Calculated properties

- Ca2LaSbN (P4/mmm): DFT-r2SCAN volume-normalized absorption cross section of a small nanosphere in water (400–700 nm) 6.3 μm²/μm³, volume-normalized absorption cross section of a small nanosphere in water (700–1350 nm) 19 μm²/μm³